| compound | space group | case | theory | remark | result | experiment |
|---|---|---|---|---|---|---|
| trigonal silver fulminate (AgCNO) | - | P on the C site (P_C), substituted fraction x = 1/6 | r2SCAN | doubtful | computed width of the largest electronic gap close to EF 0.759 eV | - |
| Ag4TiTe4 (silver titanium telluride) | I-42m, no. 121 | Bi on the Ti site (Bi_Ti), substituted fraction x = 1/4 | HSE06 | - | computed width of the largest electronic gap close to EF 1.522 eV; computed energy of the lowest unoccupied state relative to the highest occupied state 0.000 eV | - |
| Al4B3GaN8 | Cm, no. 8 | neutral Ga-on-B antisite defect (Ga_B) (site 1 of 3), calculated in a cell of 32 atoms | EV93 | - | computed width of the largest electronic gap close to EF 4.435 eV; computed energy of the lowest unoccupied state relative to the highest occupied state 4.435 eV | - |
| cubic perovskite cesium strontium fluoride | - | Ba on the Sr site (Ba_Sr), substituted fraction x = 1/8 | DD-r2SCANH | - | computed width of the largest electronic gap close to EF 11.18 eV; computed energy of the lowest unoccupied state relative to the highest occupied state 11.18 eV | - |
| Lu4Zr3O12 (lutetium zirconium oxide) | P-1, no. 2 | Sc on the Zr site (Sc_Zr) (site 2 of 2), substituted fraction x = 1/6 | HSE06 | - | computed width of the largest electronic gap close to EF 5.345 eV; computed energy of the lowest unoccupied state relative to the highest occupied state 0.397 eV; M_tot per cell 1 Bohr magnetons; maximum site-projected spin moment 0.384 Bohr magnetons | - |
| In2GaAl3As6 (indium gallium aluminum arsenide) | P1, no. 1 | Si on the Ga site (Si_Ga), substituted fraction x = 1/4 | HSE06 | - | computed width of the largest electronic gap close to EF 1.310 eV; computed energy of the lowest unoccupied state relative to the highest occupied state 0.000 eV | - |
| Rh2O3(II)-type aluminum oxide | - | - | DSH | - | computed width of the largest electronic gap close to EF 9.273 eV; computed energy of the lowest unoccupied state relative to the highest occupied state 9.273 eV | Al2O3 (α, R-3c): band gap 8.7 eV (single crystal) |
| Hf2S7SeZr2 | P3m1, no. 156 | - | DD-r2SCANH | - | computed width of the largest electronic gap close to EF 1.425 eV; computed energy of the lowest unoccupied state relative to the highest occupied state 1.425 eV | - |